A (001) film of Co5Ni2 (about 11 Å thick ({210} on the underlying cubic axes), with Cu for the outermost Co) was studied in HSE (remark: doubtful: the run may have ended in a false, metastable or unconverged electronic or spin state), where its mean density of states in a window of roughly ±0.2 eV centred on E$_{F}$ equals 0.176 states/eV per atom, its spin polarisation near the Fermi level equals 22.67 % and its largest atomic spin magnetic moment equals 2.110 Bohr magnetons.
A film with its surfaces parallel to the (11-20) planes of Ga$_{2}$Pd$_{2}$LaBa (about 9 Å thick, with Al for the outermost Ga) was studied in r²SCAN, where its E$_{vac}$ − E$_{F}$ equals 2.86 eV.
Within HSEsol, an ultrathin sheet of ordered In$_{0.25}$Ga$_{0.75}$Se$_{0.75}$S$_{0.25}$ is found to have an electron affinity of 3.85 eV.
CuRuW$_{2}$Nb$_{4}$ (R-3m) was studied in HSE, where its mean density of states in a window of roughly ±0.4 eV centred on E$_{F}$ equals 0.419 states/eV per atom.
Within r²SCAN, Fe6Pt2PdNi (P4mm) is found to have a mean density of states in a window of roughly ±0.4 eV centred on E$_{F}$ of 0.644 states/eV per atom, a spin polarisation near the Fermi level of -60.67 % and a largest atomic spin magnetic moment of 3.284 Bohr magnetons.
The (010) surface plane of MnP-type VS (9.5 Å film) was studied in GGA-PBEsol, where its γ$_{surf}$ equals 1.34 J m⁻².
Within HSE03, ZnRhSr (P4/nmm) is found to have a mean density of states in a window of roughly ±0.2 eV centred on E$_{F}$ of 0.368 states/eV per atom.
Within GGA-PBEsol, the (110) surface plane of VAlO$_{4}$ (Cmcm) (13.6 Å film) is found to have a calculated energy gap of 1.33 eV.
Within r2SCAN+rVV10, the $\mathrm{P_{Se}}$ defect (site 2 of 3) in MoTiSe$_{3}$Te (P3m1) (1 in 12) is found to have a mean density of states in a window of roughly ±0.4 eV centred on E$_{F}$ of 0.402 states/eV per atom.
Zr$_{5}$Se$_{5}$O$_{3}$ (Cm) was studied in BLYP, where its calculated energy gap equals 0.00 eV.
Within r2SCAN+rVV10, the (100) surface plane of NiMg$_{4}$O$_{5}$ (C2/m) (4.3 Å film) (remark: doubtful) is found to have a net spin moment of 0.19 Bohr magnetons per atom.
AuMn$_{2}$N (R-3m) was studied in PET-OMat-S (machine-learned potential), where its volume per atom equals 11.9 Å³/atom.
Within HISS, a (101) film of MoCr8 (about 8 Å thick ({310} on the underlying cubic axes)) is found to have a calculated energy gap of 0.00 eV.
Within GGA-PBEsol, SnGe$_{11}$Si$_{2}$ (Cm) is found to have a calculated highest occupied to lowest unoccupied eigenvalue gap of 0.000 eV.
The $\mathrm{Se_{Te}}$ defect in Y$_{4}$C$_{2}$Te (P2$_{1}$/m) (1 in 4) was studied in v2-sregTM, where its mean density of states in a window of roughly ±0.4 eV centred on E$_{F}$ equals 0.510 states/eV per atom.
The (11-20) surface of ScTlGeBr6 (P312) (14.0 Å film) was studied in HISS+SOC (remark: doubtful: it includes the strain energy of another functional's geometry), where its γ$_{surf}$ equals 0.11 J m⁻².
The $\mathrm{As_{S}}$ defect (site 3 of 4) in NbRbS$_{3}$ (Cm) (1 in 18) was studied in HSE (remark: doubtful), where its calculated largest E$_{g}$ near the Fermi energy equals 1.136 eV.
The $\mathrm{Te_{Se}}$ defect in SnHf$_{2}$S$_{5}$Se (P3m1) (1 in 4) was studied in r2SCAN+rVV10 (remark: doubtful: it includes the strain energy of another functional's geometry), where its substitution energy E$_{sub}$ equals 1.01 eV.
Sc$_{2}$SbS (R3m) was studied in r²SCAN, where its mean density of states in a window of roughly ±0.2 eV centred on E$_{F}$ equals 0.576 states/eV per atom and its average v$_{F}$ equals 3.395 10⁵ m/s.
Within r²SCAN, the (010) surface plane of IrTe$_{5}$ (C2/m) (4.1 Å film) (remark: doubtful) is found to have a mean density of states in a window of roughly ±0.2 eV centred on E$_{F}$ of 0.315 states/eV per atom.
The (0001) surface of Co2Ni3Cu (P-3m1) (6.1 Å film) was studied in PBEsol+DMFT, where its largest long-lived d-shell local moment in the paramagnetic state equals 1.267 Bohr magnetons, its highest instantaneous on-site magnetic moment of the d electrons equals 1.729 Bohr magnetons and its quasiparticle mass renormalization equals 3.091.
Within r2SCAN+D3(BJ), the $\mathrm{P_{S}}$ defect (site 2 of 4) in Mo$_{3}$ZrS$_{8}$ (Imm2) (1 in 16) is found to have a lattice parameter along the a axis of 3.249 Å, a b of 24.47 Å, a c-axis length of 5.677 Å, an avg. dopant–NN distance (3 neighbors) of 2.513 Å and a change in cell volume per atom of -0.081 %.
Tl4STe (P-1) was studied in GGA-PBEsol, where its bulk modulus B equals 22 GPa.
Within BEEF-vdW, Cd$_{3}$SnSSe$_{3}$ (Fmm2) is found to have a volume per atom of 24.6 Å³/atom.
Within PET-MAD-S 1.6 (machine-learned potential), the (100) surface plane of Zn$_{4}$Rh$_{2}$Y (P4$_{2}$/mnm) (14.7 Å film) is found to have a γ$_{surf}$ of 1.69 J m⁻².
CdPb$_{4}$S$_{5}$ (I4) was studied in HSE, where its calculated largest E$_{g}$ near the Fermi energy equals 1.508 eV and its calculated highest occupied to lowest unoccupied eigenvalue gap equals 1.508 eV.
Within r2SCAN+D3(BJ), As substituting for Te (site 3 of 3) in Hf2Nb2S5Te3 (Pm) (1 in 6) is found to have a lattice parameter along the a axis of 6.236 Å, a b of 3.572 Å, a c-axis length of 12.94 Å, an avg. dopant–NN distance (3 neighbors) of 2.592 Å and a change in cell volume per atom of -1.407 %.
Within PET-OMat-S (machine-learned potential), the $\mathrm{V_{Rb}}^{×}$ defect in ordered Rb$_{0.5}$K$_{1.5}$NaAs (P3m1) (32-atom cell, from the pure elements) is found to have an E$_{form}$ of 0.60 eV.
Rh substituting for Pd in delafossite PdCoO2 (R-3m) (25% Rh) was studied in PBEsol+DMFT, where its largest long-lived d-shell local moment in the paramagnetic state equals 0.554 Bohr magnetons and its highest instantaneous on-site magnetic moment of the d electrons equals 1.416 Bohr magnetons.
Rh$_{8}$V (I4/mmm) was studied in PET-OMAD-S (machine-learned potential), where its E$_{f}$ equals -0.18 eV atom⁻¹.
Within PET-OMat-S (machine-learned potential), Cu$_{2}$Mg$_{5}$Ca (Immm) is found to have a volume per atom of 21.7 Å³/atom.
GaScO$_{3}$ (R-3) was studied in GGA-PBEsol, where its volume per atom equals 10.8 Å³/atom.